First-principles data

LDA on r2SCAN+rVV10 geometries run on wurtzite-type AlN(0001) capacitor with Ti-terminated TiN(111) electrodes at zero bias, 8 cation planes thick, rock-salt TiN strained to fit the film, abrupt single-domain model, with 1/3 N added for each outermost cation at its top interface, polarized toward the top interface (remark: not checked against measurements; includes any change in the interface's reconstruction) finished: energy relative to the stoichiometric interface (N2 reference at 0 K, uncorrected) = -2.23 eV per N added
RPBE on r2SCAN+rVV10 geometries run on a shorted capacitor of wurtzite AlN (0001) between Ru(0001) electrodes, 8 cation planes thick, hcp Ru strained to fit the film, abrupt single-domain model, with 1/3 N added for each outermost cation at its top interface, polarized away from the top interface (remark: not checked against measurements; includes any change in the interface's reconstruction) finished: energy relative to the stoichiometric interface (N2 reference at 0 K, uncorrected) = 1.10 eV per N added